Crystal & Symmetry & Case & Theory & Remark & Result \\
\hline
Sc2Ti2N3 & C2/m & - & r2SCAN meta-GGA & - & resistivity at 300 K of a square wire 8 nm wide in r2SCAN, with any correction for spin-orbit coupling 54.0 μΩ cm; Drude lifetime of the electrons at 300 K in r2SCAN, with any correction for spin-orbit coupling 15.6 fs; phonon-limited resistivity at 77 K by Ziman's formula in r2SCAN, with any correction for spin-orbit coupling 1.95 μΩ cm; plasma energy in r2SCAN, with any correction for spin-orbit coupling 2.65 eV; rise of the phonon-limited resistivity with temperature at 300 K in r2SCAN, with any correction for spin-orbit coupling 0.481 % per K; ratio of the highest to the lowest resistivity by direction in r2SCAN, with any correction for spin-orbit coupling 1.82 \\
VPd6Al & Fm-3m & (331) surface & r2SCAN meta-GGA & - & surface energy 1.81 J/m² \\
V2CeO5 & Pbam & (101) facet & r2SCAN meta-GGA & - & work function 3.41 eV \\
PdLaO3 & Pnma & - & r2SCAN meta-GGA & - & net moment 0.00 μB per atom \\
Hg2Mg2TeSe3 & C2 & - & DD-r2SCANH with spin-orbit coupling & - & theoretical band gap 1.80 eV \\
Ba2O & P4/nmm & - & rev-vdW-DF2 & - & volume 40.0 Å³ per atom \\
HgPm4S2 & P63/mmc & - & r2SCAN+rVV10 & 4f moments left out; the magnetic order is undecided & net moment 0.16 μB per atom \\
NdScGe & I4/mmm & - & r2SCAN meta-GGA & - & volume 24.8 Å³ per atom \\